Computed values

| Crystal | Case | Functional | Remark | Result |
|---|---|---|---|---|
| OH-terminated amorphous InGaZnO4 (6.9 OH nm⁻²) | O atom (in a molecule with no bond to the surface; bonded to H and O; donating an H bond to O; one of 2 alike) of intact adsorbed H2O2, areal coverage of 0.86 per square nanometer | r2SCAN ΔSCF on r2SCAN+rVV10 geometries | its lab check passed, but had no case like this; one small patch, and a learned potential made the glass; the surface is metastable, as it has a lower form; less sure, as electrons probably drifted into a level that the hole pulls down | BE(O 1s) relative to E_vac of the surface prior to adsorption (single-line experimental calibration) 537.84 eV; XPS chemical shift of O 1s from the substrate component 3.29 eV; final-state contribution to the O 1s core-level shift relative to the substrate peak 1.33 eV |
| (101) face of alpha-cristobalite SiO2 carrying 4.9 hydroxyls per square nanometre as single silanols | surface O atom (bonded to Si, and to Y of the adsorbate; 0.3 Å below the adsorbate-free surface's top heavy atom) beside the adsorbed product of the step O-Y(C5H5)2* + O3 → O-Y(C5H5)(C5H5O3)* (earlier: YCp3 binds at O-H and loses Cp as CpH), areal coverage of 0.61 per square nanometer | HSE06 ΔSCF on r2SCAN+rVV10 geometries | its lab check passed, but had no case like this; the product may have lower forms | BE(O 1s) relative to E_vac of the surface prior to adsorption (single-line experimental calibration) 536.05 eV; XPS chemical shift of O 1s from the substrate component -1.90 eV |
| clean bixbyite Y2O3(111) surface | surface O atom (bonded to H and 3 Y; 0.2 Å above the adsorbate-free surface's top heavy atom) beside reacted HCOOH (split into CHO2 (on Y) and H (on O)), areal coverage of 0.52 per square nanometer | PBEsol ΔSCF on r2SCAN+rVV10 geometries | its lab check passed, but had no case like this; other products may be lower | BE(O 1s) relative to E_vac of the surface prior to adsorption (single-line experimental calibration) 536.57 eV; XPS chemical shift of O 1s from the substrate component 2.52 eV |
| clean β-Si3N4(0001) slab | O atom (in C4H10AlO; bonded to C and Al, and to Si of the surface) of the adsorbed product of the step AlMe2(OiPr) → AlMe(OiPr)* + Me*, areal coverage of 0.67 per square nanometer | PBEsol ΔSCF on r2SCAN+rVV10 geometries | its lab check passed, but had no case like this; the surface is metastable, as it has a lower form; the product may have lower forms | BE(O 1s) relative to E_vac of the surface prior to adsorption (single-line experimental calibration) 538.45 eV |
| bare monoclinic HfO2(001) | surface O atom (bonded to Hf, and to N of the adsorbate; 0.4 Å above the adsorbate-free surface's top heavy atom; one of 2 alike) beside reacted NF3 (split into N (on O) and 3 × F (on Hf)), coverage 0.95 per nm² | PBEsol ΔSCF on r2SCAN+rVV10 geometries | its lab check passed, but had no case like this; the surface is metastable, as it has a lower form; other products may be lower; less sure, as electrons probably drifted into a level that the hole pulls down | BE(O 1s) relative to E_vac of the surface prior to adsorption (single-line experimental calibration) 538.60 eV; XPS chemical shift of O 1s from the substrate component 2.42 eV |
| hydroxyl-covered monoclinic ZrO2(001) with a bridging OH density of 7.5 × 10¹⁴ cm⁻² | surface O atom (bonded to 2 Zr, and to Al of the adsorbate; 0.2 Å below the adsorbate-free surface's top heavy atom) beside the adsorbed product of the step O-H* + AlCl3 → O-AlCl2* + HCl, areal coverage of 0.93 per square nanometer | PBEsol ΔSCF on r2SCAN+rVV10 geometries | its lab check passed, but had no case like this; the product may have lower forms | BE(O 1s) relative to E_vac of the surface prior to adsorption (single-line experimental calibration) 535.60 eV; XPS chemical shift of O 1s from the substrate component 0.47 eV |
| clean W(110) | O atom (bonded to 3 W of the surface) of reacted SOCl2 (split into S (on W), O (on W) and 2 × Cl (on W)), areal coverage of 0.88 per square nanometer | PBEsol ΔSCF on r2SCAN+rVV10 geometries | its lab check passed, but had no case like this; other products may be lower | O 1s binding energy (referenced to the Fermi level, calibrated to one measured line) 530.78 eV |
| hydroxylated hexagonal La2O3(0001), with 10.0 OH per nm² | surface O atom (bonded to 2 H and 2 La; donating 2 H bonds to O; 0.3 Å above the adsorbate-free surface's top heavy atom) beside reacted acetic acid (split into C2H3O2 (on La) and H (on O)), coverage 0.83 per nm² | r2SCAN ΔSCF on r2SCAN+rVV10 geometries | its lab check passed, but had no case like this; one of several forms of this termination; the surface is metastable, as it has a lower form; other products may be lower; a little less sure, as it converged slowly | BE(O 1s) relative to E_vac of the surface prior to adsorption (single-line experimental calibration) 536.12 eV |
| bare cubic TaN(100), distorted | O atom (bonded to C and Al, and to Ta of the surface) of intact adsorbed AlMe2(OiPr), coverage 0.65 per nm² | RPBE ΔSCF on r2SCAN+rVV10 geometries | its lab check passed, but had no case like this; the thin slab distorts; the surface is metastable, as it has a lower form; the slab is probably too thin, so it may be 0.4 eV off | O 1s binding energy (referenced to the Fermi level, calibrated to one measured line) 532.67 eV |
| hydroxylated α-Al2O3(0001), with 15.3 bridging OH per nm² | O atom (in C4H10AlO2; bonded to C and Al; one of 2 alike) of the adsorbed product of the step O-AlMe(OiPr)* + H2O2 → O-Al(OMe)(OiPr)* + H2O (earlier: AlMe2(OiPr) monomer binds at O-H and loses Me as CH4), coverage 0.73 per nm² | HSE06 ΔSCF on r2SCAN+rVV10 geometries | its lab check passed, but had no case like this; the product may have lower forms | BE(O 1s) relative to E_vac of the surface prior to adsorption (single-line experimental calibration) 534.96 eV; XPS chemical shift of O 1s from the substrate component 0.80 eV |
| Si(100)-(2×1):H,OH with one of each on every dimer and all OH along the same edge of the row | surface O atom (bonded to H and Si, and to B of the adsorbate; donating an H bond to O; level with the adsorbate-free surface's top heavy atom) beside intact adsorbed BMe3, areal coverage of 0.85 per square nanometer | PBEsol ΔSCF on r2SCAN+rVV10 geometries | its lab check passed, but had no case like this; the surface is metastable, as it has a lower form | BE(O 1s) relative to E_vac of the surface prior to adsorption (single-line experimental calibration) 537.11 eV |
| wurtzite (B4) ZnO with a bare (10-10) surface | O atom (bonded to H and C, and to Zn of the surface; donating an H bond to O) of intact adsorbed EtOH, areal coverage of 0.75 per square nanometer | r2SCAN ΔSCF on r2SCAN+rVV10 geometries | - | BE(O 1s) relative to E_vac of the surface prior to adsorption (single-line experimental calibration) 537.93 eV; XPS chemical shift of O 1s from the substrate component 2.46 eV; initial-state part of BE(O 1s) − BE(substrate O 1s) 1.00 eV; final-state contribution to the O 1s core-level shift relative to the substrate peak 1.46 eV |